Te3Se in Cmmm was studied in r2SCAN+rVV10, where its density equals 6.55 g/cm3. Ta2PdTe5 in Cmcm was studied in r2SCAN+rVV10, where its DOS at E_F equals 0.13 per eV per atom. ordered YTe0.2Se0.8 in C2/m was studied in r2SCAN+rVV10, where its mean Y Bader volume equals 16.4 Å^3, its mean Te Bader volume equals 38.2 Å^3 and its mean Se Bader volume equals 31.6 Å^3. ZrBrCl2 in Amm2 was studied in r2SCAN+rVV10, where its mean Zr Bader volume equals 13.3 Å^3, its mean Br Bader volume equals 35.5 Å^3 and its mean Cl Bader volume equals 31.4 Å^3. K3PaO4 in P2/c was studied in DFT (r2SCAN), where its electron DOS mass m_de equals 8.8 m₀, its CB effective density of states at room temperature equals 6.5e+20 cm^-3, its energy of the next conduction band above the lowest one equals 0.16 eV, its effective mass of holes equals 8.8 m₀, its hole DOS effective mass equals 10 m₀ and its effective density of states for holes at room temperature equals 8.4e+20 cm^-3. Within DFT (r2SCAN), PdPtGa2 in P21 is found to have a DOS at E_F of 0.22 per eV per atom. Within DFT (r2SCAN), Ca3Hf2ZrAs6 in C2/m is found to have a Hf–As nearest-neighbor distance of 2.73 Å, a Zr–As nearest-neighbor distance of 2.75 Å and a Ca–As nearest-neighbor distance of 2.93 Å. Within DFT (r2SCAN), PaRu3 in Pm-3m is found to have a volume-specific absorption cross-section σ_abs/V of a small sphere in H₂O (400–700 nm) of 15 μm²/μm³ and a volume-specific absorption cross-section σ_abs/V of a small sphere in H₂O (700–1350 nm) of 2.3 μm²/μm³. Rb2NiP2 in Cmcm was studied in r2SCAN+rVV10 shifted to the HSE06 gap, where its calculated absorption onset relative to the band gap equals 0.42 eV, its photon energy hν at the 10 per micron onset of direct absorption equals 2.51 eV, its 589 nm absorption coefficient due to k-conserving transitions equals 0.48 per μm and its η_max of an ideal 0.5 μm thick solar cell (direct transitions only) equals 15.9 %. Within DFT (r2SCAN), Sc2Nb4In3C3 in C2/c is found to have a Nb–C nearest-neighbor distance of 2.16 Å, a Sc–C nearest-neighbor distance of 2.29 Å and a Sc–In nearest-neighbor distance of 3.06 Å. Tl3Mn2PdCl9 in P-3m1 was studied in r2SCAN+U+rVV10, where its V_zz(Mn) equals 0.009 ×10²¹ V/m², its EFG asymmetry (Mn) equals 0.00, its Mn NQCC (absolute value) equals 0.073 MHz and its frequency of the uppermost Mn NQR line equals 0.022 MHz. Within DFT (r2SCAN), Nb4FeGe3 in I4/mcm is found to have an average volume per atom of 15.9 A^3/atom. Within r2SCAN+rVV10, LaY2Bi3 in P-3m1 is found to have a volume-specific absorption cross-section σ_abs/V of a small sphere in H₂O (400–700 nm) of 11 μm²/μm³ and a volume-specific absorption cross-section σ_abs/V of a small sphere in H₂O (700–1350 nm) of 4.3 μm²/μm³. Within r2SCAN+rVV10 shifted to the HSE06 gap, AgGaIBr3 in P1 is found to have a refractive index extrapolated to infinite wavelength of 1.95, an ε_∞ of 3.80, a refractive index at a wavelength of 589 nm of 2.01, an optical birefringence (λ → ∞) of 0.059, a birefringence (λ = 589 nm) of 0.070 and an Abbe no. of 22. RbMnRuAs2 in I-4m2 was studied in DFT (r2SCAN), where its unscreened intraband plasma energy equals 2.97 eV, its lowest of the three principal unscreened plasma energies equals 1.35 eV, its lowest bulk plasmon energy equals 10.93 eV, its solar-weighted absorptance of an optically thick sample equals 62 %, its VLT (10 nm film) equals 48 % and its width of the photon-energy range with hyperbolic dispersion equals 0.07 eV. Within DFT (r2SCAN), LaPdPt3B in P6/mmm is found to have a volume-specific absorption cross-section σ_abs/V of a small sphere in H₂O (400–700 nm) of 14 μm²/μm³ and a volume-specific absorption cross-section σ_abs/V of a small sphere in H₂O (700–1350 nm) of 4.5 μm²/μm³.